DFT results

Task: estimate the HSE06 result for a (110)-oriented orthorhombic SiCO4 surface [#20] (t_film = 13.5 Å).
Answer: E_vac − E_CBM 4.95 eV

Task: estimate the LDA result for a (11-20)-oriented trigonal GaInNAs surface [#156] (t_film = 5.6 Å).
Answer: E_vac − E_CBM 4.91 eV

Q: What does vdW-DF-C09 give for a (001)-oriented rutile hafnium oxide surface [#136] (t_film = 19.4 Å)?
A: The E_vac − E_CBM is 1.89 eV.
As measured, HfO2 (phase not stated) has an electron affinity of 2.5 eV.

Q: What does HSE06@PBE give for a 2D slab of orthorhombic ordered Sn0.5Ge0.5Se [#26] (2 ML) (remark: doubtful)?
A: The E_vac − E_CBM is 3.82 eV.